{"formula": "zinc-blende-type GaN alloyed with Ca and Sn at cation fractions of 8.33% and 8.33%, respectively", "case": "cell and ions relaxed to zero stress, single Ga40Ca4Sn4N48 SQS cell", "xc": "DFT (PBEsol)", "remark": "the same calculation in HSE06 missed its lab check", "calculated bandgap energy (counting any defect levels) [eV]": 0.9}